Simulation summary

| Crystal | Symmetry | Functional | Result |
|---|---|---|---|
| NbFeCoAl | F-43m | r²SCAN | net magnetic moment μ 0.0 Bohr magnetons per atom |
| HfTi2 | Cmcm | r²SCAN | hyperbolic bandwidth 0.00 eV; mean imaginary dielectric constant ε₂ due to interband transitions at wavelengths of 800 to 2500 nm 41 |
| Ti$_{2}$Ni$_{2}$GaBi | I-42d | r²SCAN | n(Ga 4p) per atom summed over filled states 2.7; normalized first moment of the occupied Ga 4p projected density of states about the VBM -2.15 eV; n(Bi 6s) per atom summed over filled states 1.6; normalized first moment of the occupied Bi 6s projected density of states about the VBM -11.79 eV; n(Bi 6p) per atom summed over filled states 3.8; normalized first moment of the occupied Bi 6p projected density of states about the VBM -3.50 eV |
| TiCo$_{5}$Ga$_{4}$ | P4/mmm | r²SCAN | N_3d(E$_{F}$) of Ti in states/(eV·Ti atom) 0.25; N_3d(E$_{F}$) of Co in states/(eV·Co atom) 0.36; N_4s(E$_{F}$) of Ga in states/(eV·Ga atom) 0.017; N_4p(E$_{F}$) of Ga in states/(eV·Ga atom) 0.11 |
| Ba13Sr3 | Amm2 | r²SCAN | first-neighbor distance r(Ba–Ba) 4.42 angstrom; first-neighbor distance r(Sr–Sr) 4.44 angstrom; NN Ba–Sr separation 4.45 angstrom |
| Sr$_{3}$Ga$_{4}$Al$_{2}$ | C2/m | r²SCAN | Bader volume averaged over Sr sites 20.3 Å³; Bader volume averaged over Ga sites 31.3 Å³; Bader volume averaged over Al sites 19.1 Å³ |
| HgV4Cl8 | C2/m | r²SCAN+U | electron effective mass along the b axis 5.4 mₑ; electron effective mass at 18° from the normal to the ab plane 6.8 mₑ; electron effective mass at 18° from the a axis 25 mₑ |
| Rb2ThBr5Cl | I4mm | r²SCAN+rVV10 shifted to the HSE06 gap | index of refraction at 589 nm for light polarized perpendicular to the c-axis 1.82; refractive index n in the crystallographic c direction at λ = 589 nm 1.81 |
| Cu$_{2}$HgI$_{3}$Br | Cm | r²SCAN+rVV10 | electron effective mass 0.26 mₑ |
| BaW$_{2}$O$_{6}$(TeO$_{3}$) | Pnma | r²SCAN | energy separation between the two highest valence bands 0.00 eV |
| Sr$_{4}$FeIrO$_{8}$ | Cmmm | r²SCAN+U | free-carrier plasma frequency 1.08 eV; rms electron group velocity at E$_{F}$ 1.14 ×10⁵ m/s; ρλ 66.2 ×10⁻¹⁶ Ω m²; smallest principal plasma frequency 0.72 eV; plasma frequency along the direction where it is highest 1.24 eV; ρ × λ (best axis) 56.5 ×10⁻¹⁶ Ω m² |
| Sc$_{2}$Cu$_{3}$Ga$_{5}$ | Cmc2$_{1}$ | r²SCAN | ΔH$_{f}$ -0.4 eV atom⁻¹ |
| Sr$_{2}$MgIr$_{3}$Sb$_{4}$ | P-4m2 | r²SCAN | reflectance at a wavelength of 450 nm 26 %; reflectance at a wavelength of 550 nm 35 %; reflectance at a wavelength of 633 nm 46 %; reflectance at a wavelength of 650 nm 47 % |
| Ca$_{2}$Cu$_{3}$Zn$_{4}$ | Fmmm | r²SCAN | imaginary part of the interband dielectric function at 3 eV 6.6; imaginary part of the interband dielectric function at 5 eV 4.0 |
| AcSAt | R-3m | r²SCAN+rVV10 | m$_{e}$* in the ab plane 0.83 mₑ; m$_{e}$* along c 10 mₑ |
| K$_{2}$Fe(CO$_{3}$)$_{2}$ | C2/m | r²SCAN+U | hole mass along the b-axis 2.9 mₑ; c-axis hole mass m$_{h}$,c 15 mₑ |
| CePdGa | Pnma | r²SCAN | d ln M/d ln V 0.46; bulk modulus 84.1 GPa |
| Sc$_{2}$AuAl | P4/mmm | r²SCAN | Bader volume averaged over Sc sites 11.8 Å³; Bader volume averaged over Au sites 27.7 Å³; Bader volume averaged over Al sites 26.7 Å³ |
| LaNiPdSn$_{2}$ | P4/nmm | r²SCAN | EFG tensor eigenvalue V$_{zz}$ for La 2.45 ×10²¹ V/m²; (V$_{xx}$ − V$_{yy}$)/V$_{zz}$ at the La site 0.00; absolute value of eQV_zz/h at the lanthanum nucleus 12.2 MHz; highest ν$_{NQR}$(La) 2.61 MHz; EFG tensor eigenvalue V$_{zz}$ for Ni -1.28 ×10²¹ V/m²; (V$_{xx}$ − V$_{yy}$)/V$_{zz}$ at the Ni site 0.00 |
| LaPO$_{4}$ | Cmcm | r²SCAN+SOC | valence-band spin splitting Δ$_{v}$ 0.00 meV; k-linear spin-splitting coefficient of the valence band 0.00 eV Å; SOC-induced conduction-band spin splitting 0.00 meV; SOC-induced spin-splitting parameter α (conduction band) 0.00 eV Å |
| Fe$_{10}$O$_{9}$F$_{11}$ | Pm | r²SCAN+U shifted to the HSE06 gap | refractive index extrapolated to infinite wavelength 2.02; high-frequency dielectric constant 4.08; refractive index at a wavelength of 589 nm 2.12; double refraction at long wavelengths 0.176; birefringence at a wavelength of 589 nm 0.176; optical absorption edge at 1 μm⁻¹ (direct transitions only) 1.75 eV |
| Ti$_{4}$Fe$_{3}$Cu | P4/mmm | r²SCAN | volume per atom 14 Å3/atom |
| Hf$_{3}$NiC | Cmcm | r²SCAN | NN Hf–C separation 2.27 angstrom; NN Hf–Ni separation 2.62 angstrom |
| Au$_{5}$Ge$_{2}$Bi$_{2}$ | C2/m | r²SCAN | lightness (L*) 84; CIELAB a* 0.00; colour coordinate b* 1; chroma C* 1 |